1. MnSO3 (manganese sulfite) (P2_1/c): r2SCAN+U and HSE06 highest longitudinal-optic (LO) polar mode frequency 992 1/cm
2. AgCuAl2Se4 (I-42m): r²SCAN highest longitudinal-optic (LO) polar mode frequency 407 1/cm